Formula; Space group; System; Functional; Remark; Result
In4Se3S; P21; -; PBEsol+D3; doubtful: the gap is so narrow that the bands may be inverted; hole mass (harmonic mean over directions) 0.233 m_e
W2Mo2Se3STe4; -; 2D form; GLLB-SC; doubtful; hole mass (harmonic mean over directions) 0.659 m_e
Zr3Si2GeN8; C2; -; PBE; doubtful; hole mass (harmonic mean over directions) 1.590 m_e
SnPbAl4O8; Pm; -; PBEsol; doubtful; hole mass (harmonic mean over directions) 2.450 m_e
Sc3In2N5; Immm; -; LDA; -; hole mass (harmonic mean over directions) 0.437 m_e
YScNb2O8; P2; -; PBEsol; doubtful; hole mass (harmonic mean over directions) 2.369 m_e
Ba2SrSnHf4O12; I4/mmm; -; PBE; doubtful; hole mass (harmonic mean over directions) 1.361 m_e
Al3InP2AsSb; Pmm2; -; BLYP; -; "hole mass (harmonic mean over directions) 0.191 m_e; energy of mixing from In4P2AsSb and Al4P2AsSb in the Pmm2 structure 10.29 meV/atom"
YScN2; P4/mmm; -; r²SCAN; -; hole mass (harmonic mean over directions) 0.360 m_e
Rb2Au2ICl5; P1; -; r²SCAN; -; "hole mass (harmonic mean over directions) 0.277 m_e; energy of mixing from RbAuI3 and RbAuCl3 in the C2/m structure -0.742 meV/atom"
HfGe2SiO8; Pm; -; r2SCAN+rVV10; -; hole mass (harmonic mean over directions) 1.527 m_e
MgZnRh4O8; F-43m; -; LDA; -; "hole mass (harmonic mean over directions) 2.413 m_e; energy of mixing from ZnRh2O4 and MgRh2O4 in the Fd-3m structure -1.479 meV/atom"
NaLiTaNbO6; R3; -; PBE; -; "hole mass (harmonic mean over directions) 2.916 m_e; energy of mixing from Li2TaNbO6 and Na2TaNbO6 in the R3 structure 16.59 meV/atom"
SnGeSSe; Pm; 2D form, 2 monolayers; rVV10; doubtful; hole mass (harmonic mean over directions) 0.434 m_e
InGaSe2; P63mc; 2D form, 2 monolayers; LDA; -; hole mass (harmonic mean over directions) 1.902 m_e
Sc2AlN3; Immm; -; PBEsol; -; "hole mass (harmonic mean over directions) 0.396 m_e; shear modulus (Hill average) 159.7 GPa; Young's modulus (Hill average) 386.3 GPa; Poisson's ratio (Hill average) 0.210; longitudinal speed of sound in a polycrystal 10.08 km/s; transverse speed of sound in a polycrystal 6.111 km/s"
MoW3Se6Te2; -; 2D form; r²SCAN; -; "hole mass (harmonic mean over directions) 0.480 m_e; energy of mixing from W2Se3Te and Mo2Se3Te as such sheets -2.475 meV/atom"
Ni4SiGeO8; F-43m; -; PBE; -; "hole mass (harmonic mean over directions) 1.600 m_e; largest spin moment on one atom 1.570 μB; energy of mixing from Ni2SiO4 and Ni2GeO4 in the Fd-3m structure 2.031 meV/atom"
ZrNCl; R-3m; sheet, 2 layers; r2SCAN+D3(BJ); -; hole mass (harmonic mean over directions) 1.399 m_e
In4Al3GaO12; R3; -; PBE+D3; doubtful; hole mass (harmonic mean over directions) 3.102 m_e
HgSbS3; P-1; -; PBE+D3(BJ); -; hole mass (harmonic mean over directions) 0.530 m_e
Ga5PAs4; R3m; -; PBE; -; "hole mass (harmonic mean over directions) 0.065 m_e; shear modulus (Hill average) 42.47 GPa; Young's modulus (Hill average) 104.2 GPa; elastic constant C11 127.0 GPa; elastic constant C12 35.65 GPa"
GaBAs2; P-4m2; -; LDA; doubtful: the gap is so narrow that the bands may be inverted; hole mass (harmonic mean over directions) 0.163 m_e
In5Ga3Al2Sb10; Pm; -; r2SCAN+D3(BJ); doubtful: the gap is so narrow that the bands may be inverted; hole mass (harmonic mean over directions) 0.056 m_e